We ran DFT-r2SCAN on Sm3Co2Ge4 (C2/m, monoclinic) and found that its energy of formation is -0.72 eV/atom.

When La3Rh4Ge4 (I4/mmm, tetragonal) is calculated with DFT-r2SCAN, the energy of formation is -0.94 eV/atom.

We ran r2SCAN+rVV10 on BaAg4S3 (P-1, triclinic) and found that its energy of formation is -0.67 eV/atom.

We ran DFT-r2SCAN on Sc2Ir3Si5 (C2/c) and found that its energy of formation is -0.93 eV/atom.